DFT results

Calculations on a monoclinic Mg2GeSiO6(010) slab (space group P21/c, No. 14) (t_film = 7.6 Å) with HISS yield a calculated band gap of 5.39 eV. With HISS+SOC, we obtain for a (001) film of Au3Cu2 (approximately 13 Å in thickness, {111}-oriented with respect to the parent tetragonal axes) a work function of 4.84 eV. Calculations on a neutral indium-on-platinum antisite defect in cubic BaPt4In (space group F-43m, No. 216) (24-atom supercell) with HSE yield a density of states within about 0.4 eV of the Fermi level of 0.255 states/eV per atom. With HISS, we obtain for orthorhombic In2TeMoO8 (space group Cmmm, No. 65) (remark: doubtful) a calculated band gap of 1.34 eV.